Simulation summary

Formula & Symmetry & Method & Result \\
\hline
LaYAgZn & P4mm & r2SCAN & Ag 4d electron count per atom (filled states) 9.7; occupied Ag 4d band centre relative to E$_F$ -5.17 eV; Zn 3d electron count per atom (filled states) 9.9; occupied Zn 3d band centre relative to E$_F$ -7.20 eV \\
tetragonal Ba$_3$Nb$_2$S$_7$ & I4/mmm & r2SCAN+rVV10 & Ba 5p electron count per atom (filled states) 6.0; occupied Ba 5p band centre relative to E$_F$ -13.37 eV; Nb 4d electron count per atom (filled states) 4.1; S 3p electron count per atom (filled states) 4.9; occupied S 3p band centre relative to E$_F$ -3.39 eV \\
hexagonal ordered WTe$_{1.5}$Se$_{0.5}$ & P$\bar{6}$m2 & r2SCAN+rVV10 & W 5d electron count per atom (filled states) 5.1; DOS-weighted average of E − E$_{VBM}$ over occupied W 5d states -2.72 eV; Te 5s electron count per atom (filled states) 1.8; DOS-weighted average of E − E$_{VBM}$ over occupied Te 5s states -11.45 eV; Te 5p electron count per atom (filled states) 4.1; DOS-weighted average of E − E$_{VBM}$ over occupied Te 5p states -3.34 eV \\
tetragonal Ba$_2$Zn$_4$Sn$_3$Ge & P$\bar{4}$m2 & r2SCAN & Ba 5p electron count per atom (filled states) 6.0; occupied Ba 5p band centre relative to E$_F$ -13.77 eV; Zn 3d electron count per atom (filled states) 10; occupied Zn 3d band centre relative to E$_F$ -7.55 eV; Sn 5s electron count per atom (filled states) 1.7; occupied Sn 5s band centre relative to E$_F$ -7.40 eV \\
triclinic C$_{20}$H$_{15}$OPS$_2$ & P$\bar{1}$ & r2SCAN+rVV10 & O 2p electron count per atom (filled states) 5.0; DOS-weighted average of E − E$_{VBM}$ over occupied O 2p states -3.13 eV; S 3p electron count per atom (filled states) 3.7; DOS-weighted average of E − E$_{VBM}$ over occupied S 3p states -3.85 eV \\
tetragonal Sr$_2$PdGa$_{10}$ & I4/mmm & r2SCAN & Pd 4d electron count per atom (filled states) 9.2; occupied Pd 4d band centre relative to E$_F$ -3.86 eV; Ga 4s electron count per atom (filled states) 1.1; occupied Ga 4s band centre relative to E$_F$ -6.62 eV; Ga 4p electron count per atom (filled states) 2.2; occupied Ga 4p band centre relative to E$_F$ -3.42 eV \\
orthorhombic LuMnSi & Pnma & r2SCAN & Lu 5d electron count per atom (filled states) 2.4; occupied Lu 5d band centre relative to E$_F$ -2.59 eV; Lu 4f electron count per atom (filled states) 14; occupied Lu 4f band centre relative to E$_F$ -4.59 eV; Mn 3d electron count per atom (filled states) 5.6; occupied Mn 3d band centre relative to E$_F$ -2.89 eV \\
Ra(BF4)2 & C2/m & r2SCAN & B 2p electron count per atom (filled states) 0.8; DOS-weighted average of E − E$_{VBM}$ over occupied B 2p states -4.08 eV; F 2p electron count per atom (filled states) 5.6; DOS-weighted average of E − E$_{VBM}$ over occupied F 2p states -1.88 eV \\